First-principles data

magnesium zinc telluride (MgZnTe2) in No. 115 | WC (remark: doubtful: it includes the strain energy of another functional's geometry) | E_mix (ref. ZnTe and MgTe, both F-43m) 19.91 meV per atom